* CsCl-type potassium fluoride, (110) facet, slab thickness = 6.7 Å: PBEsol electron affinity χ 0.7 eV
* Al4AsSb3 [No. 156], (11-20) facet, slab thickness = 4.3 Å: HSE06 electron affinity χ 3.6 eV
* UO2Cl, two-dimensional structure: HSE06 electron affinity χ 5.1 eV
* BaHfSe3 [Cmcm], (001) surface, 13.0 Å film: LDA electron affinity χ 4.1 eV
* ScTeI, S incorporated on the Te sublattice (S_Te) in a sheet, 1 of 12 replaced: r2SCAN+rVV10 (remark: doubtful) electron affinity χ 4.4 eV
* In4GaN5 [No. 44], (100) facet, slab thickness = 6.9 Å: r2SCAN+SOC electron affinity χ 4.5 eV
* In2STe2 [No. 44], (100) facet, slab thickness = 8.7 Å: r²SCAN electron affinity χ 4.0 eV
* Hf2ZrSiC4 [No. 156], (11-20) facet, slab thickness = 3.5 Å: HSE12s electron affinity χ 2.4 eV
* BaSr2O3 [No. 71], (100) facet, slab thickness = 5.5 Å: PBEsol electron affinity χ 1.7 eV
* InAlPAs [No. 31], (100) facet, slab thickness = 6.1 Å: r²SCAN electron affinity χ 4.7 eV
* CsZnInP2 [No. 12], (010) facet, slab thickness = 6.2 Å: HSE06 electron affinity χ 3.4 eV
* vanadium(III) oxyfluoride [No. 92], (001) facet, slab thickness = 12.1 Å: HSE06 electron affinity χ 3.1 eV